silicon vacancy near the interface of SiO2 with the (001) surface of relaxed Si0.5Ge0.5, 1.8 Å into the Si0.5Ge0.5 from interface 2, at a site bonded to 1 Ge + 1 O + 2 Si | HSE (remark: one site in one model; not converged with the cell's size; this method missed its lab check) | transition level above valence band of Si0.5Ge0.5 (0/-1) 0.24 eV | transition level below conduction band of Si0.5Ge0.5 (0/-1) 0.68 eV | transition level above valence band of amorphous SiO2 (0/-1) 4.50 eV | transition level below conduction band of amorphous SiO2 (0/-1) 2.97 eV | transition level above valence band of Si0.5Ge0.5 (-1/-2) 0.69 eV | transition level below conduction band of Si0.5Ge0.5 (-1/-2) 0.23 eV
a Si vacancy near the interface of pseudomorphic Si0.5Ge0.5 on Si(001), 4.8 Å into the Si from interface 1, at a site bonded to 4 Si | r²SCAN (remark: one site in one model; the same calculation in HSE06 missed its lab check) | transition level above valence band of Si0.5Ge0.5 (0/-1) 0.04 eV | transition level above valence band of Si0.5Ge0.5 (-1/-2) 0.14 eV